PBE predicts that the (11-20) surface of PtTe (R-3m) (film thickness 7.9 Å) has a vacuum work function of 4.8 eV.

PBEsol predicts that Ni5PdFeMn (P4/mmm) has an average volume per atom of 11 Å³ per atom.

PW91 gives NiAs-type NiBi a density of electronic states g(E) within roughly 0.2 eV on either side of the Fermi level of 0.618 states/eV per atom and an average electron speed at the Fermi level of 6.375 10⁵ m/s.

r2SCAN+rVV10 predicts that a Mg_Bi center (site 2 of 2) in a sheet of InBi2SbS2Te4 (1/4 substitution) has a largest on-site spin moment of 0.095 μB.